Computed values

mercury (Hg) (#166); r²SCAN; Hg-5d N(EF) per eV per Hg atom 0.007
Sr2MgAsP (#36); r²SCAN+rVV10; a-axis hole effective mass 0.90 m_0; hole effective mass along [010] 1.1 m_0; hole effective mass along the c axis 1.3 m_0
SnSb4Se7 (P-3m1), 119Sn Mössbauer spectrum; r²SCAN+rVV10; isomeric shift of Sn referred to CaSnO3 or SnO2 3.64 mm/s; Sn quadrupole splitting 0.04 mm/s; principal EFG component Vzz at the Sn site -0.52 ×10²¹ V/m²; electric field gradient asymmetry η at the tin nucleus 0.00
Sc5Co4Pd (P4/mmm); r²SCAN; logarithmic volume derivative of the magnetic moment 1.96; bulk modulus (K) 104 GPa
AlCrTe4 (#10); r²SCAN+rVV10; size of the Cr NMR quadrupolar coupling CQ 3.26 MHz; frequency of the uppermost Cr NQR line 1.80 MHz
Ba2AgZn3Ga4 (#115); r²SCAN; unscreened free-electron (Drude) plasma energy 4.74 eV; unscreened plasma energy (minimum over polarisation directions) 3.98 eV; lowest volume plasmon energy Ep 10.91 eV; −ε1/ε2 at 633 nm 0.46; solar-weighted absorptance of an optically thick sample 37 %; visible light transmittance of a 10 nm film 30 %
Rb3PaS4 (#65); r²SCAN+rVV10; average Bader charge of Rb 0.80 e; average Bader charge of Pa 2.35 e; average Bader charge of S -1.19 e
BaPdIn6 (#123); r²SCAN; per-atom electron population of the occupied Ba(5p) states 5.9; centre of gravity of the occupied Ba 5p states with respect to the Fermi energy -14.12 eV; per-atom electron population of the occupied Pd(4d) states 9.3; centre of gravity of the occupied Pd 4d states with respect to the Fermi energy -3.23 eV; per-atom electron population of the occupied In(5s) states 1.1; centre of gravity of the occupied In 5s states with respect to the Fermi energy -5.83 eV